DFT results

1. YCl3 (space group C2/m): r²SCAN+rVV10 G 6.3 GPa, Young's modulus 16.1 GPa, Poisson's ratio 0.29, ρ_calc 2.71 g/cm3, bulk modulus 11.7 GPa, universal anisotropy index A^U 0.85 [measured: density 2.67 g/cm³]
2. CaIrAl2 (space group Cmcm, orthorhombic): DFT-r2SCAN G 43.2 GPa, Young's modulus 106 GPa, Poisson's ratio 0.22, ρ_calc 5.90 g/cm3, bulk modulus 59.4 GPa, universal anisotropy index A^U 0.82